Compound & Case & Method & Remark & Result \\
\hline
non-crystalline In–Ga–Zn oxide with [In]:[Ga]:[Zn] = 2:3:1 & O atom (bonded to 2 In and 1 Ga; 3.29 Å from the defect) at an O vacancy holding one H (charge -1; as H on metal; the missing O was bonded to 2 In and 2 Ga; nearest metals In at 1.6 Å, In at 2.1 Å, Ga at 2.2 Å, Ga at 2.3 Å and Zn at 3.4 Å) & LAK on r2SCAN geometries & such values missed their lab check; a learned potential made the glass; metals trap two of the electrons, and in HSE06 such forms are almost never as stable as charge +1 & C_Q (e²qQ/h) of ¹⁷O 3.72 MHz \\
amorphous InZnO_x (In/Zn = 2/1) & O atom (bonded to 3 In; 2.73 Å from the defect) at an O vacancy (charge +2; the missing O was bonded to 3 In and 1 Zn; nearest metals Zn at 2.0 Å, In at 2.4 Å, In at 2.5 Å, In at 2.6 Å and In at 3.3 Å) & LAK on r2SCAN geometries & such values missed their lab check; a learned potential made the glass & C_Q (e²qQ/h) of ¹⁷O -4.62 MHz \\
amorphous GaZnO_x (Ga/Zn = 1/2) & O atom (bonded to 1 Ga and 2 Zn; 3.97 Å from the defect) at interstitial H (charge +1; as a hydroxyl; nearest metals Zn at 2.4 Å, Zn at 2.5 Å, Zn at 2.6 Å, Zn at 3.2 Å and Zn at 3.2 Å) & LAK on r2SCAN geometries & such values missed their lab check; a learned potential made the glass & C_Q (e²qQ/h) of ¹⁷O 4.52 MHz \\
non-crystalline In–Ga–Zn oxide with [In]:[Ga]:[Zn] = 10:1:1 & O atom (bonded to 2 In and 1 Zn; 3.60 Å from the defect) at an O vacancy holding one H (charge +1; as H on metal; the missing O was bonded to 2 In and 1 Ga; nearest metals In at 1.8 Å, In at 2.2 Å, Ga at 2.8 Å, In at 3.2 Å and In at 3.6 Å) & DFT-r2SCAN & such values missed their lab check; a learned potential made the glass & C_Q (e²qQ/h) of ¹⁷O 4.25 MHz; quadrupole asymmetry parameter η 0.14 \\
amorphous In-Ga oxide (In:Ga = 1:1) & O atom (bonded to 3 In and 1 Ga at 1.93 to 2.33 Å), defect-free, quenched sample 7 & DFT-r2SCAN & such values missed their lab check; a learned potential made the glass & C_Q (e²qQ/h) of ¹⁷O 2.91 MHz; quadrupole asymmetry parameter η 0.58 \\
non-crystalline In–Ga–Zn oxide with [In]:[Ga]:[Zn] = 3:2:1 & O atom (bonded to 1 In, 1 Ga and 1 Zn; 2.46 Å from the defect) at an O vacancy (charge +2; the missing O was bonded to 1 In, 2 Ga and 1 Zn; nearest metals In at 2.3 Å, Ga at 2.3 Å, Ga at 2.4 Å, Zn at 2.9 Å and Ga at 3.0 Å) & LAK on r2SCAN geometries & such values missed their lab check; a learned potential made the glass & C_Q (e²qQ/h) of ¹⁷O 4.79 MHz \\
non-crystalline In–Ga–Zn oxide with [In]:[Ga]:[Zn] = 2:1:2 & O atom (bonded to 1 In, 1 Ga and 2 Zn; 3.93 Å from the defect) at interstitial H (charge +1; as a hydroxyl; nearest metals Zn at 2.5 Å, Ga at 2.5 Å, Zn at 2.5 Å, In at 2.7 Å and In at 2.7 Å) & LAK on r2SCAN geometries & such values missed their lab check; a learned potential made the glass; includes a lasting rearrangement of the glass & C_Q (e²qQ/h) of ¹⁷O 2.91 MHz \\
amorphous In-Ga-Zn oxide (In:Ga:Zn = 1:2:1) & O atom (bonded to 3 Ga; 3.48 Å from the defect) at an O vacancy (charge +2; the missing O was bonded to 1 In, 1 Ga and 1 Zn; nearest metals Ga at 1.9 Å, Zn at 2.1 Å, In at 3.0 Å, In at 3.1 Å and In at 3.4 Å) & HSE06 on r2SCAN geometries & such values missed their lab check; a learned potential made the glass; the structure isn't a minimum in HSE06; includes a lasting rearrangement of the glass & C_Q (e²qQ/h) of ¹⁷O 4.78 MHz \\
amorphous InGaO_x (In/Ga = 3/1) & O atom (bonded to 2 In and 2 Ga at 1.88 to 2.38 Å), pristine, quenched model 7 & DFT-r2SCAN & such values missed their lab check; a learned potential made the glass & C_Q (e²qQ/h) of ¹⁷O 1.76 MHz; quadrupole asymmetry parameter η 0.58 \\
non-crystalline In–Ga–Zn oxide with [In]:[Ga]:[Zn] = 1:3:6 & O atom (bonded to 1 Ga and 3 Zn; 3.45 Å from the defect) at interstitial H (charge -1; as a hydroxyl; nearest metals Zn at 2.6 Å, Zn at 2.7 Å, Zn at 2.9 Å, Ga at 3.0 Å and In at 3.2 Å) & HSE06 on r2SCAN geometries & such values missed their lab check; a learned potential made the glass; it may ionize in a larger cell; metals trap two of the electrons, and in HSE06 such forms are almost never as stable as charge +1 & C_Q (e²qQ/h) of ¹⁷O -1.91 MHz \\
amorphous GaZnO_x (Ga/Zn = 1/1) & O atom (bonded to 2 Ga and 1 Zn; 3.49 Å from the defect) at interstitial H (charge +1; as a hydroxyl; nearest metals Ga at 2.4 Å, Ga at 2.5 Å, Zn at 2.8 Å, Zn at 2.8 Å and Ga at 3.0 Å) & DFT-r2SCAN & such values missed their lab check; a learned potential made the glass & C_Q (e²qQ/h) of ¹⁷O 5.47 MHz; quadrupole asymmetry parameter η 0.23 \\
non-crystalline In–Ga–Zn oxide with [In]:[Ga]:[Zn] = 3:1:1 & O atom (bonded to 4 In; 3.25 Å from the defect) at an O vacancy with one H 2.2 Å away (charge -1; as H on metal; the missing O was bonded to 2 In and 1 Zn; the metals nearest to the vacant site are In at 1.6 Å, Zn at 1.7 Å, In at 2.4 Å, Ga at 3.3 Å and In at 3.5 Å) & LAK on r2SCAN geometries & such values missed their lab check; a learned potential made the glass; it may ionize in a larger cell; metals trap two of the electrons, and in HSE06 such forms are almost never as stable as charge +1 & C_Q (e²qQ/h) of ¹⁷O 1.99 MHz \\
glassy Ga2O3 & O atom (bonded to 3 Ga; 3.69 Å from the defect) at interstitial H (charge +1; as a hydroxyl; nearest metals Ga at 2.3 Å, Ga at 2.4 Å, Ga at 2.4 Å, Ga at 2.5 Å and Ga at 2.9 Å) & LAK on r2SCAN geometries & such values missed their lab check; a learned potential made the glass & C_Q (e²qQ/h) of ¹⁷O 5.30 MHz \\
amorphous In-Zn oxide (In:Zn = 1:5) & O atom (bonded to 1 In and 3 Zn; 2.90 Å from the defect) at an O vacancy with one H 3.5 Å away (charge -1; as H on metal; the missing O was bonded to 1 In and 3 Zn; the metals nearest to the vacant site are In at 1.6 Å, Zn at 1.9 Å, Zn at 2.6 Å, Zn at 2.6 Å and Zn at 3.0 Å) & DFT-r2SCAN & such values missed their lab check; a learned potential made the glass; metals trap two of the electrons, and in HSE06 such forms are almost never as stable as charge +1; includes a lasting rearrangement of the glass & C_Q (e²qQ/h) of ¹⁷O 2.49 MHz; quadrupole asymmetry parameter η 0.69 \\
non-crystalline In–Ga–Zn oxide with [In]:[Ga]:[Zn] = 5:1:3 & O atom (bonded to 4 In; 2.71 Å from the defect) at interstitial H (charge -1; as H on metal; nearest metals Zn at 1.7 Å, In at 1.9 Å, In at 2.7 Å, In at 3.3 Å and Ga at 3.3 Å) & HSE06 on r2SCAN geometries & such values missed their lab check; a learned potential made the glass; usually not the lowest form at this charge & C_Q (e²qQ/h) of ¹⁷O 4.02 MHz \\
amorphous InZnO_x (In/Zn = 5/1) & O atom (bonded to 4 In at 2.08 to 2.27 Å), pristine, quenched model 3 & HSE06 on r2SCAN geometries & such values missed their lab check; a learned potential made the glass & C_Q (e²qQ/h) of ¹⁷O -2.62 MHz \\
non-crystalline In–Ga–Zn oxide with [In]:[Ga]:[Zn] = 1:3:2 & O atom (bonded to 1 In, 2 Ga and 1 Zn at 1.88 to 2.29 Å), pristine, quenched model 6 & DFT-r2SCAN & such values missed their lab check; a learned potential made the glass & C_Q (e²qQ/h) of ¹⁷O 2.72 MHz; quadrupole asymmetry parameter η 0.59 \\
amorphous InGaO_x (In/Ga = 1/2) & O atom (bonded to 1 In and 2 Ga; 2.76 Å from the defect) at interstitial H (charge -1; as H on metal; nearest metals Ga at 1.7 Å, In at 1.9 Å, Ga at 3.0 Å, Ga at 3.3 Å and In at 3.3 Å) & LAK on r2SCAN geometries & such values missed their lab check; a learned potential made the glass; usually not the lowest form at this charge & C_Q (e²qQ/h) of ¹⁷O 4.67 MHz \\
amorphous In-Ga oxide (In:Ga = 2:1) & O atom (bonded to 3 In at 2.09 to 2.14 Å), defect-free, quenched sample 7 & DFT-r2SCAN & such values missed their lab check; a learned potential made the glass & C_Q (e²qQ/h) of ¹⁷O 3.88 MHz; quadrupole asymmetry parameter η 0.63 \\
amorphous InZnO_x (In/Zn = 1/3) & O atom (bonded to 1 In and 3 Zn; 3.16 Å from the defect) at interstitial H (charge -1; as H on metal; nearest metals Zn at 1.5 Å, Zn at 1.8 Å, Zn at 2.1 Å, Zn at 2.7 Å and Zn at 3.1 Å) & DFT-r2SCAN & such values missed their lab check; a learned potential made the glass; usually not the lowest form at this charge & C_Q (e²qQ/h) of ¹⁷O 3.20 MHz; quadrupole asymmetry parameter η 0.36 \\
non-crystalline In–Ga–Zn oxide with [In]:[Ga]:[Zn] = 1:4:1 & O atom (bonded to 2 In and 1 Ga; 3.06 Å from the defect) at interstitial H (charge -1; as H on metal; nearest metals Zn at 1.7 Å, In at 1.8 Å, Ga at 2.8 Å, Ga at 2.9 Å and Ga at 3.4 Å) & LAK on r2SCAN geometries & such values missed their lab check; a learned potential made the glass; usually not the lowest form at this charge & C_Q (e²qQ/h) of ¹⁷O 5.52 MHz \\
amorphous Ga-Zn oxide (Ga:Zn = 2:1) & O atom (bonded to 2 Ga and 2 Zn; 2.74 Å from the defect) at an O vacancy holding one H (charge +1; as H on metal; the missing O was bonded to 2 Ga and 1 Zn; nearest metals Ga at 1.7 Å, Zn at 2.0 Å, Ga at 2.5 Å, Zn at 2.9 Å and Ga at 3.1 Å) & HSE06 on r2SCAN geometries & such values missed their lab check; a learned potential made the glass; includes a lasting rearrangement of the glass & C_Q (e²qQ/h) of ¹⁷O -4.23 MHz \\
non-crystalline In–Ga–Zn oxide with [In]:[Ga]:[Zn] = 2:1:3 & O atom (bonded to 2 In, 1 Ga and 1 Zn; 2.76 Å from the defect) at an O vacancy (charge 0; the missing O was bonded to 2 In and 2 Zn; nearest metals In at 1.6 Å, Zn at 1.8 Å, In at 2.3 Å, Zn at 2.5 Å and Zn at 3.4 Å) & HSE06 on r2SCAN geometries & such values missed their lab check; a learned potential made the glass & C_Q (e²qQ/h) of ¹⁷O -2.49 MHz \\
amorphous In-Ga oxide (In:Ga = 1:5) & O atom (bonded to 3 Ga; 2.29 Å from the defect) at an O vacancy (charge 0; the missing O was bonded to 3 Ga; nearest metals Ga at 1.4 Å, Ga at 1.7 Å, Ga at 2.8 Å, Ga at 3.1 Å and Ga at 3.3 Å) & LAK on r2SCAN geometries & such values missed their lab check; a learned potential made the glass; includes a lasting rearrangement of the glass & C_Q (e²qQ/h) of ¹⁷O 4.25 MHz \\
amorphous GaZnO_x (Ga/Zn = 5/1) & O atom (bonded to 2 Ga and 1 Zn; 2.74 Å from the defect) at an O vacancy holding two H (charge 0; as two H on metals; the missing O was bonded to 3 Ga; nearest metals Ga at 1.7 Å, Ga at 1.9 Å, Ga at 2.0 Å, Ga at 3.2 Å and Zn at 3.2 Å) & HSE06 on r2SCAN geometries & such values missed their lab check; a learned potential made the glass; includes a lasting rearrangement of the glass & C_Q (e²qQ/h) of ¹⁷O 6.72 MHz \\
non-crystalline In–Ga–Zn oxide with [In]:[Ga]:[Zn] = 1:1:4 & O atom (bonded to 1 Ga and 2 Zn; 3.17 Å from the defect) at an O vacancy holding one H (charge -1; as H on metal; the missing O was bonded to 2 Ga and 2 Zn; nearest metals Zn at 1.3 Å, Ga at 1.9 Å, Ga at 2.4 Å, Zn at 2.5 Å and Zn at 2.9 Å) & HSE06 on r2SCAN geometries & such values missed their lab check; a learned potential made the glass; metals trap two of the electrons, and in HSE06 such forms are almost never as stable as charge +1 & C_Q (e²qQ/h) of ¹⁷O 5.64 MHz \\
amorphous InZnO_x (In/Zn = 1/2) & O atom (bonded to 1 In and 3 Zn; 2.72 Å from the defect) at interstitial H (charge +1; as a hydroxyl; nearest metals Zn at 2.4 Å, Zn at 2.4 Å, Zn at 2.5 Å, Zn at 2.6 Å and In at 2.6 Å) & HSE06 on r2SCAN geometries & such values missed their lab check; a learned potential made the glass & C_Q (e²qQ/h) of ¹⁷O -1.90 MHz \\
glassy InGaZnO4 & O atom (bonded to 1 In and 2 Ga; 2.41 Å from the defect) at an O vacancy holding one H (charge -1; as H on metal; the missing O was bonded to 2 Ga and 1 Zn; nearest metals Ga at 1.5 Å, Ga at 1.5 Å, Zn at 2.0 Å, Zn at 3.8 Å and In at 3.8 Å) & DFT-r2SCAN & such values missed their lab check; a learned potential made the glass; metals trap two of the electrons, and in HSE06 such forms are almost never as stable as charge +1 & C_Q (e²qQ/h) of ¹⁷O 7.05 MHz; quadrupole asymmetry parameter η 0.27 \\
non-crystalline In–Ga–Zn oxide with [In]:[Ga]:[Zn] = 2:1:1 & O atom (bonded to 2 Ga and 1 Zn; 3.53 Å from the defect) at an O vacancy (charge +2; the missing O was bonded to 3 In and 1 Zn; nearest metals In at 2.2 Å, In at 2.4 Å, In at 2.4 Å, Zn at 2.9 Å and Ga at 3.5 Å) & DFT-r2SCAN & such values missed their lab check; a learned potential made the glass; includes a lasting rearrangement of the glass & C_Q (e²qQ/h) of ¹⁷O -5.03 MHz; quadrupole asymmetry parameter η 0.78 \\
non-crystalline In–Ga–Zn oxide with [In]:[Ga]:[Zn] = 1:1:2 & O atom (bonded to 2 In and 1 Ga; 3.06 Å from the defect) at interstitial H (charge -1; as H on metal; nearest metals Zn at 1.7 Å, In at 2.0 Å, In at 2.8 Å, Zn at 3.1 Å and Ga at 3.4 Å) & HSE06 on r2SCAN geometries & such values missed their lab check; a learned potential made the glass; usually not the lowest form at this charge & C_Q (e²qQ/h) of ¹⁷O 5.38 MHz \\
non-crystalline In–Ga–Zn oxide with [In]:[Ga]:[Zn] = 5:1:6 & O atom (bonded to 4 In; 2.95 Å from the defect) at interstitial H (charge +1; as a hydroxyl; nearest metals In at 2.6 Å, In at 2.7 Å, In at 2.7 Å, Zn at 2.9 Å and Ga at 2.9 Å) & LAK on r2SCAN geometries & such values missed their lab check; a learned potential made the glass; includes a lasting rearrangement of the glass & C_Q (e²qQ/h) of ¹⁷O 3.33 MHz \\
non-crystalline In–Ga–Zn oxide with [In]:[Ga]:[Zn] = 4:1:1 & O atom (bonded to 3 In; to 4 In without the defect; 2.91 Å from the defect) at interstitial H (charge -1; as H on metal; nearest metals In at 1.9 Å, In at 2.0 Å, In at 2.7 Å, In at 2.9 Å and In at 3.5 Å) & DFT-r2SCAN & such values missed their lab check; a learned potential made the glass; usually not the lowest form at this charge & C_Q (e²qQ/h) of ¹⁷O 4.40 MHz; quadrupole asymmetry parameter η 0.11 \\